We ran r2SCAN+D3(BJ)-ATM on MgO4Y2 (Imma) and found that its mean electron mass is 0.45 electron masses.
We ran mBEEF on ordered Cd2PbSe2.5Te0.5 (P3m1) (external pressure of 0.5 GPa) and found that its volume is 33 Å³ per atom.
We ran GGA-PBEsol on Ga2SrY (Amm2) (remark: doubtful: the average over energy may be far from the value at the Fermi level itself, and can even change the other way) and found that its density of states within about 0.2 eV of the Fermi level is 0.731 states/eV per atom.
When F6NbTi (Fm-3m) is calculated with GGA-PBEsol, the shear modulus (Hill average) is 33.52 GPa, the Young's modulus (Hill average) is 91.01 GPa, the elastic constant C11 is 246.8 GPa, the elastic constant C12 is 36.28 GPa, the elastic constant C44 is 11.58 GPa and the largest spin moment on one atom is 1.085 μB.
When CuLuNO (P4/mmm) is calculated with PET-OMat-S (machine-learned potential), the shear modulus (Hill average) is 83.96 GPa, the Young's modulus (Hill average) is 215.2 GPa, the elastic constant C11 is 262.4 GPa, the elastic constant C12 is 86.56 GPa, the elastic constant C13 is 94.60 GPa and the elastic constant C33 is 440.7 GPa.
We ran HSE on CuF6Sn (P-1) (-1.5% strain applied along the [010] axis) and found that its longest distance from Cu to its first shell of neighbours is 1.939 Å and its mean transverse strain is 0.072 %.
We ran GGA-PBEsol on Al6Ge5 (R-3c) and found that its lowest optical phonon at the zone centre (negative if imaginary) is 45.44 cm⁻¹.
We ran DFT-LDA on CrTa7 (Cmmm) and found that its density of states within about 0.2 eV of the Fermi level is 1.211 states/eV per atom.